Calculations on Ba2CuGa5 in Cmcm with r2SCAN yield a ħω_p of 2.59 eV, an rms electron group velocity at E$_{F}$ of 4.01 ×10⁵ m/s, a product of resistivity and mean free path of 32.0 ×10⁻¹⁶ Ω m², a min. plasma freq. of 1.82 eV, a maximum Drude plasma frequency of 3.01 eV and a product of resistivity and electron mean free path along the most favourable axis of 24.1 ×10⁻¹⁶ Ω m².
Calculations on Ga$_{3}$Mg$_{2}$Pd in P6$_{3}$/mmc with r2SCAN yield a ħω_p of 5.46 eV, an rms electron group velocity at E$_{F}$ of 9.34 ×10⁵ m/s, a product of resistivity and mean free path of 16.8 ×10⁻¹⁶ Ω m², a min. plasma freq. of 5.38 eV, a maximum Drude plasma frequency of 5.49 eV and a product of resistivity and electron mean free path along the most favourable axis of 16.1 ×10⁻¹⁶ Ω m².